DFT results

We ran HISS on oxygen-vacancy–hydrogen complex near the interface of an amorphous HfO₂ film on amorphous SiO₂ (1.5 Å from interface 1 on the amorphous SiO₂ side) (remark: one site in one model; the defect moves or rebonds away from this site; includes a wider rearrangement of the stack; the same calculation in HSE06 missed its lab check) and found that its thermodynamic transition level ε(+1/-1) relative to the valence band maximum of amorphous HfO₂ is 4.76 eV.